{"compound": "cesium cobalt plutonium chloride (CsCoPuCl6)", "space_group": "C2", "method": "r2SCAN+U", "energy above hull (E_hull) [meV per atom]": 38, "crystal density [g/cm^3]": 3.46}